Task: estimate the DFT (r2SCAN) result for YSi3 (space group Cmcm, No. 63).
Answer: mean net atomic charge of Y from Bader analysis 1.59 e and mean net atomic charge of Si from Bader analysis -0.53 e

Task: estimate the r2SCAN+rVV10 result for TlICl5 (space group C2/c, No. 15).
Answer: mean net atomic charge of Tl from Bader analysis 1.07 e, mean net atomic charge of I from Bader analysis 1.19 e and mean net atomic charge of Cl from Bader analysis -0.45 e

Task: estimate the r2SCAN+rVV10 result for C9H10N4O3 (space group P-1, No. 2).
Answer: bulk modulus divided by modulus of rigidity 2.31, longitudinal speed of sound 3.68 km s⁻¹, sound velocity vT (shear mode) 1.93 km s⁻¹, mean sound velocity vm 2.15 km s⁻¹, ΘD 304 K and theoretical minimum κL 0.94 W m⁻¹ K⁻¹

Task: estimate the r2SCAN+U result for Ba3Fe2HfO9 (space group P-3m1, No. 164).
Answer: electronic density of states at the Fermi level N(EF) 0.093 per eV per atom

Task: estimate the DFT (r2SCAN) result for ErIrGa (space group Pnma).
Answer: ε2^inter(0.5 eV) 59, ε2^inter(0.75 eV) 49, ε2^inter(1 eV) 42, ε2^inter(1.25 eV) 33, ε2^inter(1.5 eV) 22 and ε2^inter(2 eV) 17

Task: estimate the hybrid DFT (HSE06) result for Cr5S8 (space group C2/m, No. 12).
Answer: computed E_gap 0.00 eV

Q: What does DFT (r2SCAN) give for Am2MoN4 (space group Fddd, No. 70)?
A: The Fermi-level DOS including spin-orbit effects is 0.63 per eV per atom.

Q: What does DFT (r2SCAN) give for MgTiO3 (space group P-1, No. 2)?
A: The stiffness coefficient c24 is -6.2 GPa, the stiffness coefficient c25 is -12.5 GPa, the stiffness coefficient c26 is 34.3 GPa, the stiffness coefficient c34 is -2.9 GPa, the stiffness coefficient c35 is 1.6 GPa and the stiffness coefficient c36 is 7.1 GPa.

Q: What does DFT (r2SCAN) give for W3MnB4 (space group Pmm2, No. 25)?
A: The unscreened Drude plasma energy is 4.94 eV, the lowest principal unscreened plasma frequency is 4.43 eV, the plasmonic quality factor −ε1/ε2 at 633 nm is 0.03, the solar-weighted absorptance of an optically thick sample is 39 %, the visible transmittance T_vis at a film thickness of 10 nm is 20 % and the hyperbolic bandwidth is 0.00 eV.

Q: What does DFT (r2SCAN) give for Hf2IrZn (space group P4/mmm)?
A: The unscreened Drude plasma energy is 4.59 eV, the lowest principal unscreened plasma frequency is 3.50 eV, the lowest plasmon energy is 13.37 eV, the solar-weighted absorptance of an optically thick sample is 43 %, the visible transmittance T_vis at a film thickness of 10 nm is 23 % and the hyperbolic bandwidth is 0.00 eV.

Task: estimate the hybrid DFT (HSE06) result for Sr2Zn2O2TeS (space group P3m1).
Answer: computed E_gap 1.61 eV

Task: estimate the DFT (r2SCAN) result for Y2Rh5P2 (space group P4/mmm).
Answer: ratio of absorption cross-section to particle volume for a small sphere suspended in water at wavelengths of 400 to 700 nm 16 μm²/μm³ and ratio of absorption cross-section to particle volume for a small sphere suspended in water at wavelengths of 700 to 1350 nm 4.0 μm²/μm³

Q: What does DFT (r2SCAN) give for Mg3RuZn8 (space group P3m1, No. 156)?
A: The Ru 4d PDOS per atom integrated over occupied states is 8.0, the centre of gravity of the occupied Ru 4d states with respect to the Fermi energy is -1.83 eV, the Zn 3d PDOS per atom integrated over occupied states is 10 and the centre of gravity of the occupied Zn 3d states with respect to the Fermi energy is -8.06 eV.

Q: What does DFT (r2SCAN) give for Ba2CoZn4 (space group I4/mmm)?
A: The Ba 5p PDOS per atom integrated over occupied states is 6.0, the centre of gravity of the occupied Ba 5p states with respect to the Fermi energy is -14.16 eV, the Co 3d PDOS per atom integrated over occupied states is 8.2, the centre of gravity of the occupied Co 3d states with respect to the Fermi energy is -1.75 eV, the Zn 3d PDOS per atom integrated over occupied states is 10 and the centre of gravity of the occupied Zn 3d states with respect to the Fermi energy is -7.10 eV.

Task: estimate the DFT (r2SCAN) result for BaAlSn (space group P63/mmc, No. 194).
Answer: reflectance at 450 nm 43 %, reflectance at 550 nm 42 %, reflectance at 633 nm 44 % and reflectance at 650 nm 44 %

Task: estimate the DFT (r2SCAN) result for Cu4InGe (space group F-43m, No. 216).
Answer: ε2^inter(0.5 eV) 132, ε2^inter(0.75 eV) 126, ε2^inter(1 eV) 47, ε2^inter(1.25 eV) 33, ε2^inter(1.5 eV) 25 and ε2^inter(2 eV) 22